planar-constrained hexagonal h-AlN with 8.33% of the cations replaced by Ca and 8.33% by Ti, clamped to the wurtzite phase's (0001) plane at -2% biaxial strain, one quasi-random Al40Ca4Ti4N48 cell
functional: HSE06 on r2SCAN+rVV10 geometries
remark: not checked against measurements
valence band maximum relative to that of the wurtzite film, aligned at the anions: 0.86 eV
conduction-band minimum (CBM) position vs. that of the WZ film, with energies lined up at the anions: 0.18 eV

planar-constrained hexagonal h-AlN with 8.33% of the cations replaced by Zn and 8.33% by Ti, clamped to the wurtzite phase's (0001) plane at 0% biaxial strain, one quasi-random Al40Zn4Ti4N48 cell
functional: HSE06 on r2SCAN+rVV10 geometries
remark: not checked against measurements
valence band maximum relative to that of the wurtzite film, aligned at the anions: 0.93 eV
conduction-band minimum (CBM) position vs. that of the WZ film, with energies lined up at the anions: 0.29 eV

In-substituted GaN in the layered hexagonal phase, kept flat, with In at 8.33% cation-site occupancy, clamped to the wurtzite phase's (0001) plane at -1% biaxial strain, one quasi-random Ga44In4N48 cell
functional: HSE06 on r2SCAN+rVV10 geometries
remark: not checked against measurements
valence band maximum relative to that of the wurtzite film, aligned at the anions: -0.10 eV
conduction-band minimum (CBM) position vs. that of the WZ film, with energies lined up at the anions: 0.12 eV